Simulation summary

hydroxylated w-ZnO(0001) with a bridging OH coverage of 5.6 nm⁻², surface Zn atom (bonded to 3 O, and to Cl of the adsorbate; 1.3 Å below the adsorbate-free surface's top heavy atom) beside reacted Si2Cl6 (split into Cl5Si2 (on O) and Cl (on Zn)), coverage 0.92 per nm² | r2SCAN ΔSCF on r2SCAN+rVV10 geometries (remark: its lab check passed, but had no case like this; the slab has an unscreened polarization field; the slab's own field lowers the top's lines by roughly 0.2 eV against the substrate's; its calibration, in a metal, may not carry over; other products may be lower) | Zn 2p3/2 binding energy (referenced to the vacuum level of the adsorbate-free surface, calibrated to one measured line): 1024.42 eV